Calculated properties

r²SCAN ΔSCF on r²SCAN+rVV10 geometries gives a Br atom (in Br3Hf; bonded to Hf, and to Hf of the surface; Br-Hf 2.75 Å, Br-surface Hf 2.88 Å) of the adsorbed product of the step O-H* + HfBr4 → O-HfBr3* + HBr on hydroxylated (-111) surface of monoclinic HfO2 with 2.3 terminal and 2.3 bridging OH groups per nm² (surface concentration Γ = 0.76 nm⁻²) (remark: its lab check passed, but had no case like this; the product may have lower forms) an E_B(Br 3d5/2) (adsorbate-free surface E_vac = 0, calibrated to one experimental line) of 73.72 eV.
HSE06 + transition-state theory with a kT/h prefactor predicts that the •Ge≡Ge3 defect near the Al2O3/Ge(001) interface (0.7 Å into the Ge from interface 1, the upper (001) face of Ge against Al2O3, total charge 0, reaction: Ge-H → bare Ge + H in a nearby bond) (remark: one path at one site in one model; the bonds that change differ from those named; may include a change elsewhere in the stack; more than one step, with one saddle converged; not checked against measurements) has a log10 k_f (k_f in s⁻¹, ZPE-corrected) at 125 °C of -1.8, a log10 k_f (k_f in s⁻¹, ZPE-corrected) at 400 °C of 4.4, a log10 of the ZPE-corrected reverse rate constant in s⁻¹ at 125 °C of 9.1 and a log10 of the ZPE-corrected reverse rate constant in s⁻¹ at 400 °C of 10.9.